With r²SCAN+rVV10, we obtain for AgAuBaGeSe4 (C2) (T/K = 300) a lattice contribution to the thermal conductivity parallel to a of 0.68 W/m·K, a κ_lat (b axis) of 0.64 W/m·K and a κ_L along c of 0.93 W/m·K. Calculations on β-Si3N4 (P63/m) (at 600 K) with r2SCAN yield a lattice component of thermal conductivity (κ_l) of 79 W/m·K, a lattice thermal conductivity κ_l in the absence of isotopic disorder of 80 W/m·K, a lattice thermal conductivity including grain-boundary scattering (100 nm grains) of 41 W/m·K, a lattice thermal diffusivity α_L of 24 mm²/s, a C_V per unit volume of 3.25 MJ/(m³ K) and an anharmonic linewidth/frequency (heat-capacity-weighted, %) of 0.48. Calculations on Er3LaS6 (P21/m) (T/K = 300) with r2SCAN yield a lattice component of thermal conductivity (κ_l) of 3.5 W/m·K, a lattice thermal conductivity κ_l in the absence of isotopic disorder of 3.5 W/m·K, a lattice thermal conductivity including grain-boundary scattering (100 nm grains) of 2.3 W/m·K, a lattice thermal diffusivity α_L of 2.1 mm²/s, a C_V per unit volume of 1.64 MJ/(m³ K) and an anharmonic linewidth/frequency (heat-capacity-weighted, %) of 1.7. With r²SCAN+rVV10, we obtain for BaBiNa (P-62m) (T/K = 300) a lattice contribution to the thermal conductivity parallel to a of 1.7 W/m·K, a κ_lat (b axis) of 1.7 W/m·K and a κ_L along c of 2.4 W/m·K. With r²SCAN+rVV10, we obtain for AlGeSe3 (P-31m) (T/K = 600) a lattice contribution to the thermal conductivity parallel to a of 4.3 W/m·K, a κ_lat (b axis) of 4.3 W/m·K and a κ_L along c of 0.81 W/m·K. Calculations on MnO3Rb3 (P21/c) (T/K = 300) with r²SCAN+U yield a lattice contribution to the thermal conductivity parallel to a of 1.0 W/m·K, a κ_lat (b axis) of 0.85 W/m·K and a κ_L along c of 1.2 W/m·K. Calculations on SmF3 (Pnma) (at 300 K) with r2SCAN yield a lattice contribution to the thermal conductivity parallel to a of 4.9 W/m·K, a κ_lat (b axis) of 4.9 W/m·K and a κ_L along c of 3.8 W/m·K. With r2SCAN, we obtain for scheelite HoO4V (T/K = 600) a lattice component of thermal conductivity (κ_l) of 3.5 W/m·K, a lattice thermal conductivity κ_l in the absence of isotopic disorder of 3.5 W/m·K, a lattice thermal conductivity including grain-boundary scattering (100 nm grains) of 2.9 W/m·K, a lattice thermal diffusivity α_L of 1.1 mm²/s, a C_V per unit volume of 3.25 MJ/(m³ K) and an anharmonic linewidth/frequency (heat-capacity-weighted, %) of 3.6. Calculations on Cu2Se3Ti (C2/m) (T/K = 300) with r2SCAN yield a lattice contribution to the thermal conductivity parallel to a of 2.1 W/m·K, a κ_lat (b axis) of 2.9 W/m·K and a κ_L along c of 1.8 W/m·K. With r2SCAN, we obtain for O14P4Rh2Sr (P-1) (T/K = 300) a lattice contribution to the thermal conductivity parallel to a of 3.2 W/m·K, a κ_lat (b axis) of 3.9 W/m·K and a κ_L along c of 3.0 W/m·K. Experiment gives AsCu3Se4 (I-42m) a thermal conductivity of 1.9 W/(m K) (300 K). With r2SCAN, we obtain for famatinite-type AsCu3Se4 (T/K = 300) a lattice contribution to the thermal conductivity parallel to a of 4.5 W/m·K, a κ_lat (b axis) of 4.5 W/m·K and a κ_L along c of 3.6 W/m·K. Calculations on CsIn3 (I-4m2) (T/K = 300) with r2SCAN yield a lattice contribution to the thermal conductivity parallel to a of 0.54 W/m·K, a κ_lat (b axis) of 0.54 W/m·K and a κ_L along c of 0.56 W/m·K. With r²SCAN+rVV10, we obtain for AlCuP2S6 (R3) (T/K = 300) a lattice contribution to the thermal conductivity parallel to a of 6.8 W/m·K, a κ_lat (b axis) of 6.8 W/m·K and a κ_L along c of 0.99 W/m·K. With r2SCAN, we obtain for Hf7O16Zr (P-1) (T/K = 600) a lattice contribution to the thermal conductivity parallel to a of 5.0 W/m·K, a κ_lat (b axis) of 5.2 W/m·K and a κ_L along c of 4.7 W/m·K. Calculations on O8Sr3Ta2 (C2/c) (T/K = 300) with r2SCAN yield a lattice contribution to the thermal conductivity parallel to a of 4.0 W/m·K, a κ_lat (b axis) of 3.6 W/m·K and a κ_L along c of 4.4 W/m·K. Calculations on MgZn3S4 (Pm) (at 300 K) with r2SCAN yield a lattice contribution to the thermal conductivity parallel to a of 17 W/m·K, a κ_lat (b axis) of 18 W/m·K and a κ_L along c of 14 W/m·K. Calculations on Fe2Si5V4 (Ibam) (T/K = 300) with r2SCAN (remark: metallic, and in good metals electrons carry most of the heat; the lattice part leaves out scattering by electrons, so may be too high) yield a lattice contribution to the thermal conductivity parallel to a of 8.0 W/m·K, a κ_lat (b axis) of 8.7 W/m·K and a κ_L along c of 12 W/m·K. With r2SCAN, we obtain for B4LaO12Sc3 (C2/c) (T/K = 600) a lattice component of thermal conductivity (κ_l) of 2.0 W/m·K, a lattice thermal conductivity κ_l in the absence of isotopic disorder of 2.0 W/m·K, a lattice thermal conductivity including grain-boundary scattering (100 nm grains) of 1.9 W/m·K, a lattice thermal diffusivity α_L of 0.62 mm²/s, a C_V per unit volume of 3.16 MJ/(m³ K) and an anharmonic linewidth/frequency (heat-capacity-weighted, %) of 4.6. With r2SCAN, we obtain for Al5N3O3 (Pmm2) (T/K = 300) a lattice contribution to the thermal conductivity parallel to a of 140 W/m·K, a κ_lat (b axis) of 36 W/m·K and a κ_L along c of 65 W/m·K. Calculations on Mo2S3Se (P3m1) (T/K = 600) with r²SCAN+rVV10 yield a lattice contribution to the thermal conductivity parallel to a of 40 W/m·K, a κ_lat (b axis) of 40 W/m·K and a κ_L along c of 0.88 W/m·K. With r2SCAN, we obtain for BaF7Ta (Pa-3) (T/K = 300) a lattice component of thermal conductivity (κ_l) of 0.87 W/m·K, a lattice thermal conductivity κ_l in the absence of isotopic disorder of 0.87 W/m·K, a lattice thermal conductivity including grain-boundary scattering (100 nm grains) of 0.80 W/m·K, a lattice thermal diffusivity α_L of 0.34 mm²/s, a C_V per unit volume of 2.55 MJ/(m³ K) and an anharmonic linewidth/frequency (heat-capacity-weighted, %) of 4.1. With r²SCAN+rVV10, we obtain for CsLa2CuSe4 (Cmcm) (at 300 K) a lattice component of thermal conductivity (κ_l) of 1.9 W/m·K, a lattice thermal conductivity κ_l in the absence of isotopic disorder of 2.0 W/m·K, a lattice thermal conductivity including grain-boundary scattering (100 nm grains) of 1.4 W/m·K, a lattice thermal diffusivity α_L of 1.4 mm²/s, a C_V per unit volume of 1.35 MJ/(m³ K) and an anharmonic linewidth/frequency (heat-capacity-weighted, %) of 2.4. Calculations on BeIn2S4 (I-42m) (at 600 K) with r2SCAN yield a lattice component of thermal conductivity (κ_l) of 5.0 W/m·K, a lattice thermal conductivity κ_l in the absence of isotopic disorder of 5.0 W/m·K, a lattice thermal conductivity including grain-boundary scattering (100 nm grains) of 2.5 W/m·K, a lattice thermal diffusivity α_L of 2.9 mm²/s, a C_V per unit volume of 1.74 MJ/(m³ K) and an anharmonic linewidth/frequency (heat-capacity-weighted, %) of 3.3. Calculations on Cl3Mo (P-31c) (T/K = 300) with r²SCAN+U+rVV10 yield a lattice contribution to the thermal conductivity parallel to a of 4.7 W/m·K, a κ_lat (b axis) of 4.7 W/m·K and a κ_L along c of 0.83 W/m·K.